First-principles data

crystal & symmetry & functional & bulk modulus B [GPa] \\
\hline
Al$_2$Ac & I4$_1$/amd & r2SCAN & 61 \\
YNa$_{10}$Sb$_9$Te$_{20}$ & C2/c & r2SCAN+rVV10 & 35 \\